gallium monoarsenide, W incorporated on the Ga sublattice, charge -1, atom: As with 1 W at 2.43 Å and 3 Ga at 2.46 Å, 2.4 Å from the defect / r2SCAN ΔSCF (remark: such values missed their lab check; one k-point can split like atoms by about 0.3 eV) / As 3d XPS chemical shift relative to the defect-free host: -0.55 eV / initial-state contribution to the As 3d core-level shift relative to the perfect crystal: -0.51 eV / ΔE_B(As 3d) due to final-state effects (vs. the pristine host): -0.04 eV